Calculated properties

Crystal	Space group	System	Method	Result
magnesium indium tin oxide MgIn2SnO6	P-3m1, No. 164	-	GW (G0W0 from HSE06)	calculated smallest valence-to-conduction band gap at the same k-point 2.154 eV; median optical transition energy E_med 9.813 eV
ordered Mg1.5Zn0.5SnO3	P4mm, No. 99	at a pressure of 4.5 GPa	HSE06+D3	calculated smallest valence-to-conduction band gap at the same k-point 2.481 eV
palladium sulfide PdS5	C2/m, No. 12	-	HSE06	calculated smallest valence-to-conduction band gap at the same k-point 1.323 eV
scandium copper telluride ScCuTe2	R-3m, No. 166	-	vdW-DF	calculated smallest valence-to-conduction band gap at the same k-point 0.796 eV